Calculated properties

MgTe (11-20) deposited on Bi2GeO5 (100) was studied in r2SCAN+rVV10 with HSE06 band edges, where its valence offset (film less substrate) equals 1.91 eV and its conduction offset (film less substrate) equals 1.49 eV. the InP/Hg0.5Cd0.5S0.9375Se0.0625 heterojunction grown on InP(110) was studied in HSE06 + SOC, where its hole barrier from the first layer into the second equals 0.321 eV, its calculated first layer's gap equals 1.38 eV and its calculated second layer's gap equals 1.12 eV. the SiO2–BeFe interface was studied in r2SCAN with HSE06 band edges (remark: a learned potential made the glass; doubtful), where its hole barrier equals 5.32 eV. Within r2SCAN+rVV10, Fm-3m Pt(111) on Fm-3m Ni(111), fit 2 is found to have a work of separation of 4.35 J/m², a shortest distance across of 2.41 Å and a contact potential of 0.875 eV. Within r2SCAN+rVV10, the NdMg2 (100)/Si (100) interface is found to have a shortest distance across of 2.67 Å and an interface dipole of -1.27 eV. P-3m1 SnSe2(0001) on P3121 GaPO4(0001) was studied in r2SCAN+rVV10 with HSE06 band edges, where its valence offset (film less substrate) equals 1.74 eV and its conduction offset (film less substrate) equals -3.71 eV. the DyH2 (111)/Zr2Si (101) interface was studied in r2SCAN+rVV10, where its work of separation equals 1.88 J/m², its shortest distance across equals 2.03 Å and its contact potential equals -0.445 eV. Within HSE06 + SOC, the In0.1875Al0.8125As0.0625Sb0.9375/InxAl1−xAs (x = 0.9375) heterojunction grown on GaSb(110) is found to have an electron barrier from the first layer into the second of -1.28 eV, a hole barrier from the first layer into the second of 0.352 eV, a calculated first layer's gap of 1.26 eV and a calculated second layer's gap of 0.334 eV.